Computed values

diffusion of titanium along the Σ3 (111)[1-10] symmetrical tilt grain boundary in face-centered cubic aluminum
functional: GGA-PBEsol
remark: the same calculation in r2SCAN missed its lab check
segregation energy relative to the most stable site in bulk Al (negative = favourable): -0.02 eV

amorphous Al3O3N with one added W atom, charge +2, Fermi level at mid-gap, mean over cells' lowest sites
functional: HSE06 on r2SCAN geometries
remark: not checked against measurements; a learned potential made the glass; the glass settled further in some cells
solution energy relative to an isolated W atom: -3.16 eV

one HF molecule on free-standing graphene with an N_4V_2 defect (a divacancy whose 4 rim atoms are N)
functional: RPBE-D3(0) on r2SCAN+rVV10 geometries
remark: r2SCAN+rVV10 missed its lab check on the few such cases measured
E_ads (physisorption, negative = bound): -0.620 eV

unpassivated GaAs(110) surface, etch step (*As)2(*AsH)GaF → the surface without it + GaF(g) (GaF leaving; once the site has reacted with 1 HF), 1.35 nm² cell
functional: RPBE//r2SCAN+rVV10
remark: not checked against measurements; a spin crossing wasn't calculated; a structure isn't fully relaxed; it's only for a move to another site; the saddle may be that of another motion
activation energy: 2.17 eV
reverse activation energy relative to the adsorbed products: 1.10 eV

MgO [Fm-3m], Li on Mg's site next to Ti on Mg's site, charge 0, spin 1/2, about Cs symmetry, nucleus: O with 5 Mg at 2.11 to 2.13 Å and 1 Ti at 2.13 Å, 2.13 Å from the atom with the most spin
functional: HSE
isotropic hyperfine interaction with the oxygen-17 nucleus: 0.93 MHz
uniaxial hyperfine constant b of the oxygen-17 nucleus (A∥ = a + 2b): -3.45 MHz
¹⁷O quadrupole coupling constant: -0.73 MHz
EFG asymmetry parameter η: 0.77
net unpaired spin inside the atomic Voronoi polyhedron: 0.024 electrons
Np↑ − Np↓ in the atom's PAW sphere: 0.008 electrons

the reactant complex of the gas-phase ligand exchange PtCl2(CO)2 + Ga(CH3)3 → Pt(CH3)Cl(CO)2 + Ga(CH3)2Cl, singlet
functional: PBE0-D3(BJ)//ωB97X-D3(BJ)
remark: not checked against measurements
enthalpy relative to the separated reactants at 298 K: -30.9 kJ mol⁻¹

amorphous Ga-Zn mixed oxide with a molar Ga-to-Zn ratio of 2:1, Ga atom (neighbours O at 1.81, 1.83 and 1.96 Å; H at 1.68 Å; nearest metal Ga at 2.85 Å; 1.68 Å from the defect) at an O vacancy holding two H (charge +2; as one H on metal and a hydroxyl; the missing O was bonded to 2 Ga and 1 Zn; nearest metals Ga at 1.8 Å, Ga at 1.9 Å, Zn at 3.2 Å, Ga at 3.4 Å and Ga at 3.5 Å)
functional: r2SCAN ΔSCF
remark: not checked against measurements; a learned potential made the glass; without the cell's charged background, about 0.2 eV higher per unit of positive charge
ΔEB(Ga 2p) with respect to the pristine-film Ga average: 0.52 eV

a-InGaZnO (In:Ga:Zn = 2:1:3), O atom (bonded to 4 Zn; 3.95 Å from the defect) at interstitial H (charge +1; as a hydroxyl; nearest metals Zn at 2.4 Å, In at 2.7 Å, In at 2.7 Å, Zn at 2.9 Å and Zn at 3.0 Å)
functional: LAK on r2SCAN geometries
remark: such values missed their lab check; a learned potential made the glass
NQCC C_Q for ¹⁷O: 1.61 MHz